crystal  space group  method  result
AgBr2Cl5  P1  r2SCAN with spin–orbit coupling  energy separation of the spin-split valence bands 43 meV; spin splitting Δ_CB 18 meV; spin-splitting coefficient α for conduction electrons 0.12 eV Å
BiIn2TeO8  Cmmm  r²SCAN  theoretical band-gap energy (incl. SOC) 0.00 eV
Am3O3S  R-3  r²SCAN  formation energy from the elements -2.90 eV/atom
Ca3Y3MgTe8  R-3m  r2SCAN+rVV10  N(E_F) including spin-orbit coupling 0.23 per eV per atom
Pb6In10S21  C2/m  HSE06  theoretical band-gap energy 1.67 eV
YCuOTe  P4/nmm  r²SCAN  Te 5s electron count per atom (filled states) 1.7; band center ε_5s − E_VBM of occupied Te states -11.91 eV; Te 5p electron count per atom (filled states) 4.8; band center ε_5p − E_VBM of occupied Te states -3.42 eV
TiGe2O6  C2/c  r2SCAN with spin–orbit coupling  energy separation of the spin-split valence bands 0.00 meV; spin-splitting parameter α of the valence band 0.00 eV Å; spin splitting Δ_CB 0.00 meV; spin-splitting coefficient α for conduction electrons 0.00 eV Å
TaMnAl  R-3m  r²SCAN  average volume per atom 14.8 Å^3/atom